Q: What does r²SCAN give for CsMgAs (P4/nmm)?
A: The B_0 is 22 GPa.

Q: What does HSE give for SnMg2PbO6 (R3)?
A: The E_f is -1.84 eV per atom.

Q: What does r²SCAN+U give for CaY6Mn5O18 (P21)?
A: The B_0 is 170 GPa.

Task: estimate the the study of adsorption in HSE06+D4 (starting from r²SCAN's structures) result for the (001) surface of Mo4PdInN2 (P2/m).
Answer: hydrogen adsorption energy E_ads at the HSE06-D4 level -0.14 eV

Task: estimate the r²SCAN+rVV10 result for InGeAsO6 (P321).
Answer: elastic shear modulus 107 GPa and tensile modulus 276 GPa

Task: estimate the HSE result for CaGdLuO4 (Pnma).
Answer: calculated minimum direct energy gap 4.53 eV and bandgap calculated with spin–orbit coupling (SOC) 4.38 eV

Task: estimate the r²SCAN result for WPt4 (I4/m).
Answer: calculated band gap 0.00 eV

Task: estimate the r²SCAN+rVV10 result for VAcO4 (P2_1/c).
Answer: density 6.43 g/cc and cohesive energy E_c 6.72 eV per atom

Q: What does r²SCAN give for Mg6BiLaO9 (P-1)?
A: The B_0 is 92 GPa.

Q: What does r²SCAN give for antiperovskite Sc3InN (Pm-3m)?
A: The net magnetic moment μ is 0.00 μB/atom.

Q: What does r²SCAN, with faces that a learned potential relaxed and DFT didn't give for Se2S (C2)?
A: The E_f (5 nm NP, from slabs relaxed by MLIP, not DFT) is 0.091 eV per atom.

Q: What does LDA give for the point defect V(N)^0 in Hf2ScAuN2 (P6_3/mmc)?
A: The vacancy-induced change in total magnetic moment is 0.00 Bohr magnetons.

Task: estimate the HSE result for KBa5B3O9Te (I4/mcm).
Answer: calculated minimum direct energy gap 2.26 eV, bandgap calculated with spin–orbit coupling (SOC) 2.24 eV, density 4.83 g/cc and E_compound − E_competing phases 15 meV/atom

Q: What does r²SCAN give for Co2Pt9 (I4/mmm)?
A: The elastic shear modulus is 78 GPa and the tensile modulus is 213 GPa.

Q: What does the study of adsorption in HSE06+D4 (starting from r²SCAN's structures) give for the (11-1) facet of monoclinic magnesium nickel hydride (slab: large)?
A: The CO adsorption energy (HSE06+D4) is -0.43 eV.

Q: What does HSE give for Al5Na3Se8 (P422)?
A: The calculated minimum direct energy gap is 2.86 eV and the bandgap calculated with spin–orbit coupling (SOC) is 2.81 eV.